Simulation summary

[HSE06] GaPS2TeSe [P1], on the lattice of AlPS2TeSe: calculated band gap = 2.1 eV
[r2SCAN0] ordered In0.5Ga0.5As0.25P0.75 [R3m]: calculated band gap = 1.6 eV
[r2SCAN] NaEu4Ba [P4/mmm]: calculated band gap = 0.0 eV
[optPBE-vdW] AlSe2 [C2/m]: calculated band gap = 0.6 eV